Computed values

## oxidation of the Si-Si bond of cluster-model SiGe, Si(OH)3-Si(SiH3)2GeH3, by peracetic acid (PAA) in water, 3 extra explicit H2O, [etchant] = 1 M, multistep oxidation pathway
ωB97M-V/SMD//B3LYP-D4 results
remark: this method missed its lab check
electronic energy of the product complex relative to the separated reactants: -580.6 kJ/mol